| Formula | Space group | System | Method | Remark | Result |
|---|---|---|---|---|---|
| monoclinic InAl$_3$AsSb$_3$ | Pm | $\mathrm{Zn_{Al}}$ (next to 1 As and 3 Sb), 1-in-12 replacement | HSE06 | - | calculated width of the largest electronic gap close to E$_F$ 0.705 eV; calculated HOMO-LUMO gap 0.000 eV |
| hexagonal Hf$_2$CSb | P6$_3$/mmc | $\mathrm{Hf_{Sb}}^{0}$, 32-atom cell, μ$_i$ = μ$_i$(pure element) | r2SCAN | - | E$_{form}$ 2.36 eV |
| tetragonal Ir$_3$Co$_4$Pt | P4mm | (110) surface plane, film 3.7 angstroms in thickness | PBEsol+DMFT | - | maximum long-time d-shell magnetic moment in the paramagnetic phase 1.590 μ_B; largest instantaneous d-shell magnetic moment 1.877 μ_B; quasi-particle mass in units of the bare band mass 3.230 |
| cubic Ra$_2$ScPtO$_6$ | Fm$\bar{3}$m | $\mathrm{Va_{O}}^{0}$, simulation box of 40 atoms | HSE06 | - | electronic density of states near the Fermi level (within about 0.4 eV) 0.393 states/eV per atom |
| tetragonal Sr$_2$MgIn$_7$ | P$\bar{4}$m2 | $\mathrm{Ar_{i}}^{0}$, simulation box of 30 atoms | BEEF-vdW | - | electronic density of states near the Fermi level (within about 0.4 eV) 0.309 states/eV per atom |
| MnCo4Ni8 | C2/m | (100) surface, 7.8 Å film | PBEsol | - | specific surface energy 2.95 J/m^2 |
| In8Te2Se3S3 | Cm | sheet, 2 layers | LDA | doubtful | VBM depth below vacuum 5.48 eV |
| tetragonal Ni$_5$CuAl$_4$ | P4/mmm | (110) surface plane, film 8.1 angstroms in thickness | PBEsol | doubtful | electronic density of states near the Fermi level (within about 0.2 eV) 0.534 states/eV per atom |
| orthorhombic RuWO$_5$ | Pmma | $\mathrm{Ru_{W}}^{0}$, simulation box of 28 atoms | PBEsol | - | electronic density of states near the Fermi level (within about 0.4 eV) 0.404 states/eV per atom |
| cubic plutonium antimonide | Fm$\bar{3}$m | (001) surface plane, film 6.1 angstroms in thickness | PBEsol | - | specific surface energy 0.72 J/m^2 |
| trigonal Mg$_6$Ag$_2$Ga | P$\bar{3}$m1 | $\mathrm{Ag_{Mg}}^{0}$ (next to 4 Ag, 3 Ga and 7 Mg), simulation box of 36 atoms | OFR2 | - | electronic density of states near the Fermi level (within about 0.4 eV) 0.296 states/eV per atom |
| monoclinic CaLaAgSe$_3$ | P2$_1$/m | (001) surface plane, film 17.9 angstroms in thickness | N12-SX | - | VBM depth below vacuum 5.26 eV |
| tetragonal CaPt$_3$B | P4mm | $\mathrm{S_{B}}$, 1-in-8 replacement | HSE06 | - | electronic density of states near the Fermi level (within about 0.4 eV) 0.248 states/eV per atom |
| Ca$_2$ScPd$_3$ | - | slab cut parallel to the (101) plane, approximately 10 Å thick, indexed in the ordered unit cell, with Li on the outermost Ca sites | r2SCAN | - | electronic density of states near the Fermi level (within about 0.2 eV) 0.462 states/eV per atom |
| trigonal Ca$_3$Pd$_9$B$_2$Ge | P$\bar{3}$ | $\mathrm{Sc_{Ca}}$ (12-fold site), 1-in-9 replacement | PET-OMAD-S (machine-learned potential) | - | energy of substitution -0.87 eV |
| Zr$_3$TaSe$_8$ | - | $\mathrm{P_{Se}}$ (site 4 of 4) in a sheet, 6.25% P doping | mBEEF | - | WF 5.34 eV |
| rhombohedral HgAsP | R3m | - | r2SCAN | - | softest optical mode frequency at q = 0 (negative if unstable) 17.58 1/cm |
| cubic Ti$_3$In | Pm$\bar{3}$n | $\mathrm{In_{Ti}}^{0}$, in the titanium-rich limit, using a cell of 32 atoms | PET-MAD-S 1.6 (machine-learned potential) | - | E$_{form}$ 0.77 eV |
| rhombohedral Ga$_2$Al$_2$NP$_3$ | R3m | $\mathrm{Va_{N}}^{0}$, 32-atom cell, μ$_i$ = μ$_i$(pure element) | HSE06 | doubtful: it includes the strain energy of another functional's geometry | E$_{form}$ 2.22 eV |
| Cd3MgSeSTe2 | Cm, No. 8 | - | B3PW91 | doubtful: it includes the strain energy of another functional's geometry | ΔE$_{mix}$ vs. Cm MgCd$_3$S$_2$Te$_2$ and Cm MgCd$_3$Se$_2$Te$_2$ 0.267 meV per atom |
| monoclinic Cs$_2$RbKCd$_4$P$_4$ | C2/m | - | MS-PBEl | doubtful: it includes the strain energy of another functional's geometry | ΔE$_{mix}$ vs. P$\bar{3}$m1 CsKCd$_2$P$_2$ and P$\bar{3}$m1 CsRbCd$_2$P$_2$ 1.736 meV per atom |
| monoclinic In$_3$Ga$_4$AlN$_8$ | Pm | $\mathrm{Al_{Ga}}^{0}$ (site 2 of 4), 32-atom cell, μ$_i$ = μ$_i$(pure element) | HSE06 | doubtful: it includes the strain energy of another functional's geometry | E$_{form}$ -1.67 eV |
| Ba4Sb3 | I-43d | Cs substituting for Ba, 1 in 16 | r2SCAN | - | lattice constant a 10.56 angstrom; average of the 9 shortest interatomic distances from the doping site 3.848 angstrom; lattice volume change on a per-atom basis 0.957 % |
| tetragonal MnBi$_2$S$_4$ | I4$_1$/amd | $\mathrm{Fe_{Mn}}$, 1-in-4 replacement | HSE06 | doubtful | calculated width of the largest electronic gap close to E$_F$ 1.312 eV |
| InGa$_3$Se$_4$ | - | $\mathrm{Ge_{Ga}}$ (site 3 of 3) in a sheet, 1-in-12 replacement | HSE06 | - | calculated width of the largest electronic gap close to E$_F$ 1.896 eV; calculated HOMO-LUMO gap 0.000 eV |
| tetragonal Hf$_2$AgCu | P4mm | $\mathrm{Va_{Hf}}^{0}$ (next to 4 Ag, 2 Cu and 8 Hf), 32-atom cell, μ$_i$ = μ$_i$(pure element) | PBEsol | - | E$_{form}$ 2.92 eV |
| rutile iridium(IV) oxide | - | (101) surface plane, film 5.2 angstroms in thickness | LDA | - | WF 5.64 eV |
| rhombohedral Ru$_2$Pt$_3$ | R$\bar{3}$m | (10$\bar{1}$1) surface plane, film 9.4 angstroms in thickness | r2SCAN | - | calculated band gap 0.00 eV |
| monoclinic Cd$_4$OSe$_2$S | Pc | - | r2SCAN | - | calculated band gap 0.86 eV |
| triclinic Pd$_{13}$B$_2$ | P$\bar{1}$ | $\mathrm{C_{B}}$, 1-in-4 replacement | PET-OMat-S (machine-learned potential) | - | energy of substitution 1.53 eV |
| CsRbTe3 | Cc | neutral Te vacancy (site 3 of 3), 30-atom cell | HSE06 | - | calculated width of the largest electronic gap close to E$_F$ 1.018 eV; calculated HOMO-LUMO gap 1.018 eV |
| monoclinic Sc$_2$MnFeCGe$_2$ | Cm | (010) surface plane, film 5.5 angstroms in thickness | PBEsol | - | specific surface energy 2.25 J/m^2 |